1. Al<sub>2</sub>TiBr<sub>8</sub> (space group Pnnm, orthorhombic): r2SCAN+U+rVV10 electron occupation of the 3p subshell per aluminum atom 1.6, electron occupation of the 3d subshell per titanium atom 2.6, titanium 3d band centre (filled states only, valence band top at zero) -1.00 eV, electron occupation of the 4p subshell per bromine atom 5.4, bromine 4p band centre (filled states only, valence band top at zero) -3.22 eV
2. NaCu₂UI₈ (space group P1̄): r2SCAN+U d<sub>NN</sub>(Cu–I) 2.55 Å, d<sub>NN</sub>(U–I) 2.97 Å, d<sub>NN</sub>(Na–I) 3.11 Å
3. Zn<sub>17</sub>Al<sub>2</sub> (space group R-3m, rhombohedral): r2SCAN imaginary part of the interband dielectric function at 0.5 eV 224, imaginary part of the interband dielectric function at 0.75 eV 122, imaginary part of the interband dielectric function at 1 eV 74, imaginary part of the interband dielectric function at 1.25 eV 49, imaginary part of the interband dielectric function at 1.5 eV 42, imaginary part of the interband dielectric function at 2 eV 26
4. SrRh<sub>5</sub>As<sub>2</sub> (space group Immm, orthorhombic): r2SCAN magnitude of e²qQ/h at the As site 77.5 MHz, max. NQR freq. (As) 38.8 MHz